Computed values

At the rev-vdW-DF2 level, WMo₃SeTe₇ (P3m1, #156) shows a formation energy per atom of -0.25 eV/atom.

At the GGA-PBEsol level, LiGaS2 (Pmmm) shows a formation energy per atom of -0.63 eV/atom.

According to LDA, the vanadium lead germanide V₆PbGe (P-6m2, #187) (remark: doubtful: it includes the strain energy of another functional's geometry) has a formation energy per atom of 0.06 eV/atom.

According to PET-MAD-S 1.6 (machine-learned potential), the magnesium zinc telluride MgZnTe₂ (P-4m2, #115) has a formation energy per atom of -0.83 eV/atom.

At the GGA-PBEsol level, Cd₂SSe (R-3m, #166) shows a formation energy per atom of -0.50 eV/atom.

According to MACE-MPA-0 (machine-learned potential), the cadmium copper zinc oxide CdCu₂ZnO₄ (Pmm2, #25) has a formation energy per atom of -0.84 eV/atom.

At the GGA-PBE level, the manganese vanadium oxide MnVO₄ (Cmmm, #65) (remark: doubtful: it includes the strain energy of another functional's geometry) shows a formation energy per atom of -2.08 eV/atom.

According to r²SCAN, BaSrHfSnO6 (P4/nmm) has a formation energy per atom of -3.05 eV/atom.

According to r2SCAN+rVV10, the hafnium zirconium sulfide HfZr₃S₈ (P-4m2, #115) has a formation energy per atom of -1.64 eV/atom.

At the GGA-PBEsol level, the lead tin sulfide PbSnS₂ (Pmm2, #25) shows a formation energy per atom of -0.50 eV/atom.

According to r²SCAN, the titanium niobium silicide TiNbSi₄ (F222, #22) (remark: doubtful: it includes the strain energy of another functional's geometry) has a formation energy per atom of -0.52 eV/atom.

According to PET-MAD-S 1.6 (machine-learned potential), Cs₃IBr₂ (P-6m2, #187) has a formation energy per atom of -2.03 eV/atom.

At the r²SCAN level, PbSi₂CGe₂ (P3m1, #156) (remark: doubtful: it includes the strain energy of another functional's geometry) shows a formation energy per atom of 0.37 eV/atom.

At the PET-OMat-S (machine-learned potential) level, the platinum nickel silicide Pt₃NiSi₄ (Pm, #6) shows a formation energy per atom of -0.61 eV/atom.

According to GGA-PBEsol, BaPbN2C2S2Cl2 (Pm) has a formation energy per atom of -0.70 eV/atom.

At the GGA-PBEsol level, BiNiO₃ (bismuth nickelate) (P4mm, #99) shows a formation energy per atom of -1.05 eV/atom.

According to GGA-PBE, Co₂Au₃ intermetallic (R-3m, #166) has a formation energy per atom of 0.26 eV/atom.

At the GGA-PBE level, the zirconium niobium oxide Zr₂NbO₆ (Immm, #71) (remark: doubtful: it includes the strain energy of another functional's geometry) shows a formation energy per atom of -2.98 eV/atom.

According to GGA-PBEsol, the cobalt nickel silicide CoNiSi (F-43m, #216) has a formation energy per atom of -0.08 eV/atom.

According to optB86b-vdW, the tungsten chromium sulfide WCrS₄ (P-6m2, #187) (remark: doubtful: it includes the strain energy of another functional's geometry) has a formation energy per atom of -0.88 eV/atom.

According to GGA-PBEsol, MnSb (manganese antimonide) (P6₃/mmc, #194) (started as P63/mmc) has a formation energy per atom of 0.00 eV/atom. Experiment gives it a formation enthalpy of -27.2 kJ/mol (hexagonal, 298 K).

According to PET-OMat-S (machine-learned potential), SnZn₂PAs (P4mm, #99) has a formation energy per atom of 0.01 eV/atom.

At the MACE-MPA-0 (machine-learned potential) level, the cadmium iron chromium sulfide CdFeCr₄S₈ (F-43m, #216) (remark: not the ground state) shows a formation energy per atom of -0.61 eV/atom.

According to GGA-PBE, TaMo₂CN₂ (Amm2, #38) has a formation energy per atom of -0.58 eV/atom.

At the GGA-PBE level, Ir₂Pd₂GeSi (P3m1, #156) shows a formation energy per atom of -0.32 eV/atom.

At the r²SCAN level, the copper indium iodide CuInI₄ (R-3m, #166) (remark: doubtful: it includes the strain energy of another functional's geometry) shows a formation energy per atom of -0.43 eV/atom.

At the vdW-DF level, Pb₄SSe₃ (P4/mmm, #123) shows a formation energy per atom of -0.70 eV/atom.

According to GGA-PBEsol, the potassium lithium vanadium fluoride KLiVF₆ (F-43m, #216) has a formation energy per atom of -2.93 eV/atom.

According to GGA-PBEsol, the magnesium zinc oxide MgZn₂O₃ (Cm, #8) (Cm order with 39% unlike pairs) has a formation energy per atom of -1.86 eV/atom.

At the RPBE level, Li2AgSn (F-43m) shows a formation energy per atom of -0.34 eV/atom.

At the PET-MAD-S 1.6 (machine-learned potential) level, ZrHf3Si4 (Pm) shows a formation energy per atom of -0.89 eV/atom.

At the GGA-PBEsol level, TaWC2 (Pmm2) (remark: doubtful: it includes the strain energy of another functional's geometry) shows a formation energy per atom of -0.22 eV/atom.